Computed values

PBE0-D3(BJ)//ωB97X-D3(BJ) gives the gas-phase oxidative-addition pathway from RhCl(CO) + SiH<sub>2</sub>Cl<sub>2</sub> to Rh(SiH<sub>2</sub>Cl)Cl<sub>2</sub>(CO) (remark: the same calculation in ωB97M-V missed its lab check on activation energies) an activation enthalpy at 298 K (from separated reactants, triplet path) of 35.8 kJ/mol.
CCSD(T)//PBE0-D3(BJ) predicts that the gas-phase reaction cyclo[C(CH(CH3)2)CH2CH2CH(CH3)CH2CH] → cyclo[C(CH(CH3)2)CHCH2CH(CH3)CHCH] + H2 (remark: the same calculation in ωB97M-V missed its lab check on main-group barriers) has an activation enthalpy at 298 K (one step) of 260.5 kJ/mol.
r2SCAN-D4//PBE0-D3(BJ) predicts that the gas-phase reaction Cu(OiPr) → CuH + Me2CO (remark: not checked against measurements) has an activation enthalpy at 298 K (one step) of 95.6 kJ/mol.
ωB97M-V//ωB97X-D3(BJ) gives the gas-phase reaction RhCl3 + N2H4 → Rh(NH2NH)Cl2 + HCl (remark: this method missed its lab check on activation energies; the saddle lies below the separated products; a ground state's spin is unsure) an activation enthalpy at 298 K (from separated reactants, singlet path) of -144.8 kJ/mol.
ωB97M-V//PBE0-D3(BJ) predicts that the gas-phase reaction Hf(NEt2)(OMe)3 → Hf(NHEt)(OMe)3 + C2H4 (remark: not checked against measurements) has an activation enthalpy at 298 K (one step) of 274.6 kJ/mol, a Gibbs energy of activation at 298 K and 1 bar (one step) of 276 kJ/mol, a Gibbs energy of activation at 500 K and 1 bar (one step) of 276 kJ/mol and a Gibbs energy of activation at 700 K and 1 bar (one step) of 276 kJ/mol.
PBE0-D3(BJ) gives the gas-phase reaction Te(tBu)2 + NH3 → Te(tBu)(NH2) + isobutane (remark: not checked against measurements; the barrier from the reactants' complex may be much higher) an activation enthalpy at 298 K (one step, from separated reactants) of 219.7 kJ/mol and an activation entropy at 298 K and 1 bar (one step, from separated reactants) of -142 J/(mol K).
PBE0-D3(BJ)//ωB97X-D3(BJ) predicts that gas-phase abstraction from MoBr<sub>4</sub> by SiH<sub>3</sub> to form MoBr<sub>3</sub> and SiH<sub>3</sub>Br (remark: the same calculation in ωB97M-V missed its lab check on activation energies) has an activation enthalpy at 298 K (from separated reactants, quartet path) of -58.5 kJ/mol.
PBE0-D3(BJ)//ωB97X-D3(BJ) predicts that the gas-phase abstraction GeCl2 + SiH3 → GeCl + SiH3Cl (remark: the same calculation in ωB97M-V missed its lab check on activation energies; the saddle lies below the separated products) has an activation enthalpy at 298 K (from separated reactants, doublet path) of -49.2 kJ/mol.